First-principles data

Calculations on In<sub>4</sub>MgY<sub>3</sub>Te<sub>8</sub> (space group R-3m, no. 166) with r²SCAN+rVV10 yield a CIELAB lightness L* of 68, a CIELAB a* of -1, a b* of -6 and a CIELAB chroma C* of 6.
Calculations on ZnMgTh (space group P-62m, no. 189) with r²SCAN yield a CIELAB lightness L* of 88, a CIELAB a* of 0.00, a b* of 4 and a CIELAB chroma C* of 4.